Computed values

Task: estimate the r2SCAN+rVV10 result for Al_6 on unpassivated Ge(100) p(2×2) (buckled-dimer reconstruction) (putative global minimum, unreacted with the surface) (remark: this method missed its lab check; may include a change of the surface itself; a larger cell may hold a lower, longer shape; rests on an intact structure that is metastable against reacting with the surface; the flat form isn't level).
Answer: binding energy of one atom to the rest of the adsorbed cluster, relative to an isolated adatom (positive if bound) 0.04 eV

Q: What does r2SCAN+rVV10 give for a cluster of 4 Au atoms on the bare MgO(100) surface (putative global minimum, unreacted with the surface) (remark: this method missed its lab check; the program warned about an electronic state)?
A: The binding energy of one atom to the rest of the adsorbed cluster, relative to an isolated adatom (positive if bound) is 1.93 eV.

Q: What does rev-vdW-DF2 give for Cu_6 on H-terminated α-cristobalite SiO<sub>2</sub>(101) (Si-H density 4.9 nm⁻²) (putative global minimum, unreacted with the surface) (remark: the same calculation in r2SCAN+rVV10 missed its lab check; rests on an intact structure that is metastable against reacting with the surface; the program warned about an electronic state)?
A: The binding energy of one atom to the rest of the adsorbed cluster, relative to an isolated adatom (positive if bound) is 2.75 eV.

Task: estimate the r2SCAN+rVV10 result for Ta_4 cluster adsorbed on Cu(111) (putative global minimum, unreacted with the surface) (remark: this method missed its lab check; rests on an intact structure that is metastable against reacting with the surface).
Answer: binding energy of one atom to the rest of the adsorbed cluster, relative to an isolated adatom (positive if bound) 2.88 eV

Task: estimate the DFT (PBEsol) result for a cluster of 4 Mo atoms on the bare TiC(100) surface (putative global minimum, unreacted with the surface) (remark: the same calculation in r2SCAN+rVV10 missed its lab check; rests on an intact structure that is metastable against reacting with the surface).
Answer: binding energy of one atom to the rest of the adsorbed cluster, relative to an isolated adatom (positive if bound) 2.60 eV

Q: What does r2SCAN+rVV10 give for Rh_4 on single-layer MoSe<sub>2</sub> (putative global minimum, unreacted with the surface) (remark: this method missed its lab check; rests on an intact structure that is metastable against reacting with the surface)?
A: The binding energy of one atom to the rest of the adsorbed cluster, relative to an isolated adatom (positive if bound) is 1.57 eV and the E<sub>frag</sub> (2 + 2 atoms, fragments adsorbed) is 1.88 eV.

Task: estimate the rev-vdW-DF2 result for Cu_5 on unpassivated Si(100) p(2×2) (buckled-dimer reconstruction) (putative global minimum, unreacted with the surface) (remark: the same calculation in r2SCAN+rVV10 missed its lab check; an atom lies within the surface; rests on an intact structure that is metastable against reacting with the surface).
Answer: binding energy of one atom to the rest of the adsorbed cluster, relative to an isolated adatom (positive if bound) 0.35 eV

Q: What does DFT (PBEsol) give for a 6-atom Ag cluster on TiN(111), with a full layer of F in the places of the next N (lowest form found, unreacted with the surface) (remark: the same calculation in r2SCAN+rVV10 missed its lab check; a larger cell may hold a lower, longer shape; the program warned about an electronic state; an idealized termination)?
A: The binding energy of one atom to the rest of the adsorbed cluster, relative to an isolated adatom (positive if bound) is 2.52 eV.